DFT results

Within PBEsol+SOC, CeCuAl$_3$ (Fmm2) is found to have a total magnetic moment per atom of 0.1 μB per atom.
BaAgAuSe$_2$ (Cmme) was studied in PET-OMAD-S (machine-learned potential) (remark: without LO-TO splitting), where its highest Γ-point phonon frequency equals 229 cm-1.
Pb3MoO6 (R-3) was studied in PBEsol (remark: without LO-TO splitting), where its highest Γ-point phonon frequency equals 703 cm-1.
Ca4AlGa3O10 (Fmm2) was studied in PBEsol, where its electron effective mass m* equals 0.33 m_0.
Mg$_2$CdZn$_2$S$_5$ (R3m) was studied in PET-OMat-S (machine-learned potential), where its elastic constant C$_{44}$ equals 18.22 GPa, its Poisson's ratio (Voigt–Reuss–Hill average) equals 0.333, its polycrystalline longitudinal elastic wave velocity v$_l$ equals 5.134 km/s, its polycrystalline transverse sound velocity equals 2.571 km/s and its Debye characteristic temperature from elastic data equals 304.1 K.
Within r2SCAN, Mg$_4$Pd$_2$GaAl (P$\bar{6}$m2) is found to have a unit-cell edge length a of 4.377 Å, a lattice parameter c of 8.669 Å, a volumetric mass density of 4.695 g/cm3 and a nearest-neighbor distance averaged over all atoms of 2.706 Å.
Within PBEsol, CaMgIn (P4/nmm) (at 4 GPa) (remark: without LO-TO splitting) is found to have a highest Γ-point phonon frequency of 270 cm-1.
Na$_2$Li$_4$PSb (Pmm2) was studied in PBEsol, where its harmonic average of the effective mass of holes over crystal directions equals 0.363 m_0, its polycrystalline shear modulus in the Voigt-Reuss-Hill approximation equals 14.36 GPa, its polycrystalline Young's modulus (Hill) equals 35.38 GPa, its Poisson's ratio (Voigt–Reuss–Hill average) equals 0.232 and its polycrystalline longitudinal elastic wave velocity v$_l$ equals 4.190 km/s.
Within r2SCAN, PbSi$_3$ (C2/m) is found to have a heat of formation of 0.3 eV/atom.
Sc$_2$CoAg (P4/mmm) (at 1.5 GPa) was studied in r2SCAN, where its DOS within ~0.2 eV of E$_F$ equals 0.582 states/eV per atom, its ⟨v$_F$⟩ equals 4.819 10⁵ m/s, its spin polarisation in the vicinity of the Fermi level equals 20.26 % and its highest spin magnetic moment among all atomic sites equals 1.349 Bohr magnetons.
Within HSE06, BaSrAu$_2$Si$_4$P$_6$ (Pm) is found to have a maximum zone-centre vibrational frequency of the computational cell of 519.8 cm-1 and an alloy formation enthalpy from the P21/m parent compounds BaAuSi$_2$P$_3$ and SrAuSi$_2$P$_3$ of 2.282 meV per atom.
Within r2SCAN, L12 TiCo$_3$ (Pm$\bar{3}$m) (+1.2% biaxial strain in the (110) plane) (remark: doubtful; without LO-TO splitting) is found to have a highest Γ-point phonon frequency of 295 cm-1.